With r²SCAN, we obtain for Cu3Ba2O5(100) surface [Cmmm] (4.0 Å slab) a vacuum work function of 3.91 eV.
Calculations on the (100) surface of Ru4NiSi5 [C2/m] (5.9 Å film) with DFT-LDA yield a vacuum work function of 4.95 eV.
With r²SCAN, we obtain for the (001) surface of La2Rh2Zn [C2/c] (11.5 Å film) a vacuum work function of 3.41 eV.
With rVV10, we obtain for a 2D slab of PdMnTe2 [R3m] (layer number N = 1) (remark: doubtful) a vacuum work function of 4.83 eV.